At the ωB97M(2) with measured sublimation enthalpies level, the reaction Ru(CH2CHCH2)2(cod)(g) + 5/3 chd(g) → Ru(s) + 5/3 cyclo[CH2CH2CH2CH2CHCH](g) + 14/3 CH2CCH2(g) (chd: 1,3-cyclohexadiene, cod: 1,5-cyclooctadiene) (remark: the same calculation in ωB97M-V missed its lab check) shows a ΔH(298 K) of reaction of 5.55 eV.
At the CCSD(T) with measured sublimation enthalpies level, the reaction Ir(C2H4)2Cp(g) + 18 HCOOH(g) → Ir(s) + 27 CO(g) + 31/2 H2(g) + 9 H2O(g) shows a ΔH(298 K) of reaction of 14.09 eV.
At the CCSD(T) with measured sublimation enthalpies and rev-vdW-DF2's formation energy of the solid level, the deposition of NbSi2(s) from NbI5(g) and 9/2 SiH3CH3(g), releasing 5/2 SiI2(g), 27/4 H2(g) and 9/2 CH3(g) shows a ΔH(298 K) of reaction of 10.02 eV.
At the ωB97M-V with measured sublimation enthalpies and rev-vdW-DF2's formation energy of the solid level, the reaction Ni(iPr-dad)2(g) + 2 SiH4(g) → NiSi2(s) + 4 CH3C(CH2)NH2(g) + 2 C2H4(g) + 2 H2(g) (iPr-dad: 1,4-diisopropyl-1,4-diazabutadiene) (remark: this method missed its lab check) shows a ΔH(298 K) of reaction of -0.28 eV.
According to ωB97M-V with measured sublimation enthalpies, the reaction Mo(CH2CHCH2)Cp(CO)2(g) + 18 N2O(g) → Mo(s) + 10 CO2(g) + 5 H2(g) + 18 N2(g) (remark: this method missed its lab check) has a ΔH(298 K) of reaction of -55.50 eV.
At the ωB97M-V with measured sublimation enthalpies and rev-vdW-DF2's formation energy of the solid level, the reaction 3 RhF6(g) + 17/6 Si3H8(g) → Rh3Si4(s) + 9/2 SiF4(g) + 34/3 H2(g) (remark: this method missed its lab check) shows a ΔH(298 K) of reaction of -62.17 eV.
According to ωB97M-V with measured sublimation enthalpies and rev-vdW-DF2's formation energy of the solid, the reaction Co(iPr-dad)2(g) + 2 SiH2I2(g) → CoSi2(s) + 3 CH3CCH(g) + 2 CH3CN(g) + 1/2 C2H4(g) + 2 HCN(g) + 5 H2(g) + 4 HI(g) (iPr-dad: 1,4-diisopropyl-1,4-diazabutadiene) (remark: this method missed its lab check) has a ΔH(298 K) of reaction of 11.60 eV.
According to ωB97M-V with measured sublimation enthalpies, the reaction Rh(Me-amd)(CO)2(g) + 2 (CH3)2NNH2(g) → Rh(s) + 2 CH3NCH2(g) + 4 HCN(g) + 2 CO(g) + 11/2 H2(g) (Me-amd: N,N'-dimethylacetamidinate) (remark: this method missed its lab check) has a ΔH(298 K) of reaction of 5.67 eV.
According to ωB97M-V with measured sublimation enthalpies and rev-vdW-DF2's formation energy of the solid, the reaction Rh(CH2CHCH2)3(g) + Al(CH3)3(g) + 7/3 H2(g) → RhAl(s) + 29/9 CH3CHCH2(g) + 7/3 CH4(g) (remark: this method missed its lab check) has a ΔH(298 K) of reaction of -5.75 eV.
At the CCSD(T) with measured sublimation enthalpies and rev-vdW-DF2's formation energy of the solid level, the reaction Ir(EtCp)(cod)(g) + AlCl3(g) + 6 H2(g) → IrAl(s) + 15/2 C2H4(g) + 3 HCl(g) (cod: 1,5-cyclooctadiene) shows a ΔH(298 K) of reaction of 3.90 eV.
At the ωB97M-V with measured sublimation enthalpies and rev-vdW-DF2's formation energy of the solid level, the reaction TaI5(g) + 9/2 SiH3N(CH3)2(g) → TaSi2(s) + 9/2 CH3NCH2(g) + 5/2 SiI2(g) + 9 H2(g) (remark: this method missed its lab check) shows a ΔH(298 K) of reaction of 7.38 eV.
According to CCSD(T) with measured sublimation enthalpies and rev-vdW-DF2's formation energy of the solid, the reaction 6 AlH3(N(CH3)3)(g) + Ru(CO)4(g) → RuAl6(s) + 6 N(CH3)3(g) + 4 CO(g) + 9 H2(g) has a ΔH(298 K) of reaction of -0.98 eV.
According to ωB97M(2) with measured sublimation enthalpies and rev-vdW-DF2's formation energy of the solid, the reaction Mo(N(CH3)2)4(g) + 4 SiH3Cl(g) → MoSi2(s) + 4 CH3NCH2(g) + 2 SiCl2(g) + 8 H2(g) (remark: the same calculation in ωB97M-V missed its lab check) has a ΔH(298 K) of reaction of 3.44 eV.
According to ωB97M-V with measured sublimation enthalpies and rev-vdW-DF2's formation energy of the solid, the reaction Ta(N(CH3)2)5(g) + 3 Al(CH3CH(CH2)CH3)3(g) → Al3Ta(s) + 9/2 CH3CH(CH3)CH3(g) + 9/2 CH3C(CH2)CH3(g) + 5 CH3NCH2(g) + 5/2 H2(g) (remark: this method missed its lab check) has a ΔH(298 K) of reaction of 5.39 eV.
According to CCSD(T) with measured sublimation enthalpies and rev-vdW-DF2's formation energy of the solid, the reaction 5 NbF5(g) + 37/4 SiHCl3(g) + 37/4 H2(g) → Nb5Si3(s) + 25/4 SiF4(g) + 111/4 HCl(g) has a ΔH(298 K) of reaction of -0.05 eV.
According to ωB97M(2) with measured sublimation enthalpies, the reaction WF6(g) + 3/2 SiH2Cl2(g) → W(s) + 3/2 SiF4(g) + 3 HCl(g) (remark: the same calculation in ωB97M-V missed its lab check) has a ΔH(298 K) of reaction of -3.45 eV.